ωB97M-V/SMD//B3LYP-D4 with no outer waters predicts that [VOF(OH)(H2O)3] (solvent: water) (spin-1/2, in a distorted octahedral environment) has a spin population on V of 1.09.